Computed values

Tm2GeTe4 in Fd-3m by r2SCAN+rVV10 (remark: 4f moments left out) -> total magnetic moment per atom 0.00 μ_B/atom
intermetallic PdPt2Au in C2/m by r2SCAN -> total magnetic moment per atom 0.00 μ_B/atom
B3C2N3 in R-3c by HSE06 -> calculated bandgap 2.60 eV
molybdenum silicide MoSi3 in Pbcm by r2SCAN -> heat of formation -0.21 eV per atom
LuYMgSnO6 in Pc by r2SCAN -> D_calc 7.09 g/cm^3, ΔE vs. competing phases 41 meV per atom, cohesion energy 6.13 eV per atom
manganese ruthenium selenide MnRu2Se5 in C2/m by r2SCAN+rVV10 -> calculated bandgap 0.00 eV
intermetallic HfNbFe3Ru in R3m, double counting: fixed, bands: r2scan, kelvin: 600 by r2SCAN+DMFT at 600 K with a fixed double counting, paramagnetic -> DMFT spectral gap in the paramagnetic state 0.0 eV, maximum persistent local moment μ_loc (one Cartesian component, paramagnetic DMFT) 0.64 Bohr magnetons, highest DMFT-calculated instantaneous local moment along the quantization axis 1.90 Bohr magnetons
Mo2O(PO4) in I41/amd by r2SCAN+U -> bulk modulus B0 169 GPa
Rb6PbMgSc4S12(03-2) surface in P-1 by r2SCAN -> ionization potential (IP) 4.66 eV
potassium manganese arsenide KMnAs in P4/nmm by HSE06 -> calculated bandgap 1.87 eV
CuHfO3 in P-1 by r2SCAN -> maximum magnetic moment on an individual atom 0.60 Bohr magnetons, volume magnetization μ0M 0.00 T, lowest energy among non-FM spin configurations, referenced to FM -43 meV per magnetic atom
CrIrGa in P-62m by r2SCAN -> heat of formation -0.34 eV per atom
Ba2SbI in R-3m, (0001) surface by r2SCAN -> ionization potential (IP) 4.29 eV
lithium hexafluoroarsenate in R-3 by derived from diffusion Monte Carlo on cohesion (with LDA's fixed nodes) and from the RPA on formation and cohesion (on r2SCAN's orbitals) -> cohesive-energy deficit in the random-phase approximation (RPA) 0.24 eV per atom
copper iron rhodium oxide Cu2FeRh3O7 in P-1 by r2SCAN+U -> heat of formation -0.99 eV per atom
RbCdInBi2 in P2/m, (11-1) surface by r2SCAN+rVV10 -> specific surface energy 0.31 J m-2
chromium tin sulfide CrSnS2 in R-3m by r2SCAN -> heat of formation -0.75 eV per atom
Fe7CoRh6 in R-3 by r2SCAN -> D_calc 9.64 g/cm^3, ΔE vs. competing phases 10 meV per atom, cohesion energy 5.22 eV per atom, DOS at the Fermi level 0.81 per eV per atom
FeCo3 in Fm-3m by r2SCAN -> cell volume per atom 11.2 Å3/atom
MgNiZrO4 in P2/c by r2SCAN+U (remark: the magnetic order is undecided) -> total magnetic moment per atom 0.17 μ_B/atom
molybdenum(III) oxide in Pbcn by r2SCAN -> G 133 GPa, Young's modulus 344 GPa
terbium iron aluminum boride TbFe2Al2B in P4/mmm by r2SCAN -> heat of formation -0.36 eV per atom
copper nickel selenide CuNi4Se5 in R3m by r2SCAN+rVV10 -> cohesion energy 4.04 eV per atom, DOS at the Fermi level 0.303 per eV per atom
Cu15O12(AsO4)2 in P-1 by r2SCAN -> total magnetic moment per atom 0.00 μ_B/atom
lithium oxide Li4O3 in R3m by r2SCAN -> cell volume per atom 8.2 Å3/atom
manganese iron indium oxide MnFeIn2O6 in P21/c by r2SCAN -> energy by which the lowest altermagnetic ordering is favored over its best non-AM competitor -16.9 meV per magnetic atom
intermetallic Mn7Pd9(100) surface in I4/mmm by r2SCAN -> specific surface energy 1.72 J m-2
MnCoGa in Pnma by r2SCAN -> G 74 GPa, Young's modulus 186 GPa
divanadium carbide in Pnnm by r2SCAN -> heat of formation -0.57 eV per atom [experimental value: V2C (phase not stated): formation enthalpy -147.5 kJ/mol, or -0.5096 eV/atom (298 K)]
intermetallic Mn2WGa(100) surface in Fm-3m by r2SCAN -> specific surface energy 2.02 J m-2
barium lanthanum gallium arsenide BaLa2Ga2As4 in P21/c by r2SCAN -> cell volume per atom 27.9 Å3/atom
SmPtGeBr7 in Cmc21 by r2SCAN+rVV10 -> D_calc 5.44 g/cm^3, ΔE vs. competing phases 54 meV per atom